First-principles data

MS2 gives BeCd$_{3}$Te$_{4}$ (#215) (remark: doubtful: it includes the strain energy of another functional's geometry) a formation energy of -0.38 eV/atom.
GFN1-xTB (tight binding) gives Cu$_{7}$Ge (#225) a shear modulus (Hill average) of 14.12 GPa, a Young's modulus (Hill average) of 39.90 GPa, an elastic constant C11 of 88.90 GPa, an elastic constant C12 of 69.39 GPa, an elastic constant C44 of 18.10 GPa and a Poisson's ratio (Hill average) of 0.412.
LDA gives BaCaBiF (#129) a bulk modulus of 40 GPa.
HSE06 predicts that hexagonal MnCoGe (#194) (+0.8% biaxial strain in the (10-10) plane) has a volume of 13.4 Å³/atom.
r2SCAN+D3(BJ)-ATM gives Mg2BeS3 (Cc) a computed band gap of 3.85 eV.
r2SCAN+D3(BJ) predicts that CaY$_{2}$F$_{8}$ (#12) has a hole mass (harmonic mean over directions) of 5.641 m_e.
PBEsol predicts that matlockite-type SrFBr (#129) has a computed band gap of 5.02 eV.
r2SCAN predicts that Zr2WIn (P4/mmm) has a bulk modulus of 129 GPa.
N12 gives FePTe (#14) a formation energy of -0.52 eV/atom.
HSE12s predicts that NbMo$_{4}$ (#69) has a volume of 15.8 Å³/atom.
MACE-MPA-0 (machine-learned potential) gives BaCrF$_{6}$ (#166) (+1% biaxial strain in the (0001) plane) a lowest optical phonon at the zone centre (negative if imaginary) of 50.11 cm⁻¹.
r2SCAN predicts that Lu2C3N6 (R-3c) (-0.8% uniaxial strain along [1-100]) has a computed band gap of 4.49 eV.
SOGGA gives Ce2O2S (P-3m1) a volume of 17.4 Å³/atom.
HSE06 predicts that Cd$_2$MgSSeTe (Cm, no. 8) ((001)-plane biaxial strain: +3%) (remark: without LO-TO splitting) has a highest zone-center phonon of 310 cm-1.
HSE06 predicts that magnesium acetylide (MgC$_{2}$) (#136) has a computed band gap of 3.79 eV.
LDA predicts that PdNiGe (#129) has a density of states within about 0.2 eV of the Fermi level of 0.158 states/eV per atom.
LDA (VWN) predicts that Hf3Se (Cmcm) has a density of states within about 0.2 eV of the Fermi level of 0.628 states/eV per atom.
optB88-vdW gives SrZnCl$_{4}$ (#88) a volume of 25.6 Å³/atom.
r2SCAN gives Al5P4As (I-4m2) (at 2 GPa) a computed smallest direct gap of 1.937 eV.
r2SCAN+D3(BJ) gives BiSbAlS$_{4}$I (#8) (remark: doubtful) a hole mass (harmonic mean over directions) of 0.820 m_e.
r2SCAN gives CaNi2PtAl2 (Cmmm) a formation energy of -0.73 eV/atom.
TM predicts that CdPtSn2O6 (Cmmm) (+0.75% uniaxial strain along [001]) has a density of states within about 0.2 eV of the Fermi level of 0.076 states/eV per atom, an energy relative to the unstrained cell of 0.386 meV/atom and a uniaxial stress, positive in tension of 1.629 GPa.
HSE06 gives Fe$_{9}$Ge (#12) (at 20 GPa) a magnetic moment of 2.42 μB/atom.
PBEsol predicts that MgZn$_{5}$S$_{5}$Se (#156) has an elastic constant C13 of 43.83 GPa, an elastic constant C33 of 130.6 GPa, an elastic constant C44 of 23.76 GPa, a Poisson's ratio (Hill average) of 0.321, a longitudinal speed of sound in a polycrystal of 5.241 km/s and a transverse speed of sound in a polycrystal of 2.691 km/s.
mBEEF predicts that TiCuIn (#186) (on the lattice of HfCuIn) has a density of states within about 0.2 eV of the Fermi level of 0.419 states/eV per atom.
r2SCAN gives Ca$_{2}$PbS$_{3}$ (#164) a volume of 24.4 Å³/atom.
r2SCAN+D3(BJ) predicts that rhombohedral BaBiO3 (R-3) (+1.6% uniaxial strain along [0001], other dimensions held) has an energy relative to the unstrained cell of 2.268 meV/atom and a uniaxial stress, positive in tension of 2.726 GPa.
HSE06 gives LiMgTlF$_{4}$ (#107) a computed band gap of 4.79 eV.
HSE06 gives La$_{4}$Zn$_{2}$O (#139) a computed band gap of 0.00 eV.
BEEF-vdW gives OsPt2 (P-3m1) a resistivity times mean free path, ρλ (in the basal plane) of 4.828 10⁻¹⁶ Ω m² and a resistivity times mean free path, ρλ (along c) of 6.482 10⁻¹⁶ Ω m².
PBEsol gives Sr$_{4}$Au$_{4}$As$_{3}$P (#44) (-1% biaxial strain in the (001) plane) a lowest optical phonon at the zone centre (negative if imaginary) of 19.85 cm⁻¹.
r2SCAN predicts that CdGePAs (#160) has a density of 4.920 g/cm³, a mean distance to the nearest neighbour of 2.391 Å, a lattice constant a of 4.114 Å, a lattice constant c of 20.10 Å and a mean distance from the Ge site to its 4 nearest neighbours of 2.495 Å.